First-principles data

Formula; Symmetry; System; Method; Remark; A_iso(²⁹Si) [MHz]; Anisotropic HF interaction constant b for ²⁹Si (defined by A∥ = a + 2b) [MHz]
c-Si; -; substitutional zinc dopant adjacent to a substitutional selenium dopant (Zn_Si–Se_Si), charge +1, spin 1/2, about Cs symmetry, nucleus: Si with 4 Si at 2.35 to 2.37 Å, 2.35 Å from the atom with the most spin, mean of 2 alike; PBEsol on HSE06 geometries; "probably depends on the cell's size; the isotropic part lacks core polarization"; -4.81; -3.81
4H-SiC; P63mc; silicon-site magnesium adjacent to a carbon antisite on the silicon site (Mg_Si–C_Si), 4H polytype, charge 0, spin 1, on the hexagonal site of Si and the quasi-cubic site of Si, about C1 symmetry, nucleus: Si with 4 C at 1.85 to 1.88 Å, 1.85 Å from the atom with the most spin; PBEsol on HSE06 geometries; "the ground state is unsure; the isotropic part lacks core polarization"; 18.8; 0.21